At the r2SCAN meta-GGA level, YAgS2 (Fd-3m, #227) shows a CBM effective mass of 0.87 m_0.
At the r²SCAN+rVV10 level, InAg3Se2I2 (P-4m2, #115) shows a CBM effective mass of 0.15 m_0.
According to r²SCAN+rVV10, SnLiI3 (Imm2, #44) has a CBM effective mass of 0.21 m_0.
At the r2SCAN meta-GGA level, Zn2SrN2 (P-3m1, #164) shows a CBM effective mass of 0.14 m_0.
According to r²SCAN+rVV10, Li2(OH)F (I4mm) has a CBM effective mass of 0.78 m_0.
According to r²SCAN+rVV10, Mn2RbPSe (I4mm, #107) has a CBM effective mass of 1.46 m_0.
At the r2SCAN meta-GGA level, LiBa2CuH6 (Fm-3m) shows a CBM effective mass of 0.50 m_0.
According to r²SCAN+rVV10, 6H-silicon carbide has a CBM effective mass of 0.50 m_0. When it is measured, the electron mass is 0.61 m_e (6H).
According to r2SCAN meta-GGA, rhombohedral germanium selenide (R3m, #160) has a CBM effective mass of 0.22 m_0.
According to r2SCAN meta-GGA, InSnSeCl (Cmcm) has a CBM effective mass of 0.36 m_0.
At the r²SCAN+D4 level, Li2BiCuI6 (R3) shows a CBM effective mass of 1.63 m_0.
According to r2SCAN meta-GGA, Pb3Se2Br2 (R-3m, #166) has a CBM effective mass of 0.30 m_0.
At the r2SCAN meta-GGA level, ScLuN2 (P4/mmm, #123) shows a CBM effective mass of 0.21 m_0.
According to r2SCAN meta-GGA, As2Te2Se (R-3m, #166) has a CBM effective mass of 0.13 m_0.
According to r²SCAN+rVV10, Zr2HfCl6 (Cm, #8) has a CBM effective mass of 0.80 m_0.
At the r2SCAN meta-GGA level, Sn2Cs2O3 (R-3m, #166) shows a CBM effective mass of 0.45 m_0.
At the r2SCAN meta-GGA level, MnLiSb (P4/nmm, #129) shows a CBM effective mass of 1.46 m_0.
At the r2SCAN meta-GGA level, CaAs2O6 (P-31m, #162) shows a CBM effective mass of 0.49 m_0.
At the r2SCAN meta-GGA level, Cu2Ge4SiSe7 (Imm2, #44) shows a CBM effective mass of 0.45 m_0.
According to r²SCAN+rVV10, zinc telluride (ZnTe) (P6422, #181) has a CBM effective mass of 0.19 m_0. As measured, ZnTe (F-43m) has an electron mass of 0.116 m_e (magneto-optical).
At the r2SCAN meta-GGA level, calcium oxide (CaO) shows a CBM effective mass of 0.57 m_0. When CaO (phase not stated) is measured, the electron mass is 0.5 m_e (700 K, Hall mobility).
According to r2SCAN meta-GGA, ZrHg3Se2Cl6 (P21/c, #14) has a CBM effective mass of 1.13 m_0.
According to r2SCAN meta-GGA, K2CeB2O6 (R-3m, #166) (remark: or more) has a CBM effective mass of 50.00 m_0.
According to r²SCAN+D4, boron triiodide (BI3) (P63/mmc, #194) has a CBM effective mass of 2.18 m_0.
According to r2SCAN meta-GGA, CaHgO2 (R-3m) has a CBM effective mass of 0.66 m_0.
According to r2SCAN meta-GGA, HfGeTe4 (Cmc21) has a CBM effective mass of 0.35 m_0.
At the r2SCAN meta-GGA level, MgPH (Ama2, #40) shows a CBM effective mass of 0.51 m_0.
At the r2SCAN meta-GGA level, rock salt strontium oxide shows a CBM effective mass of 0.52 m_0. Measurements on it find an electron mass of 0.77 m_e (polaron, Hall mobility).
According to r²SCAN+D4, Cd3Sb2S4Br4 (C2/m) has a CBM effective mass of 0.52 m_0.
According to r2SCAN meta-GGA, lanthanum oxyselenide (La2O2Se) (P-3m1, #164) has a CBM effective mass of 1.00 m_0.
According to r²SCAN+rVV10, K2PdBr6 (Fm-3m) has a CBM effective mass of 0.42 m_0.
At the r²SCAN+rVV10 level, ordered AlSb0.2As0.8 (Imm2, #44) shows a CBM effective mass of 0.34 m_0.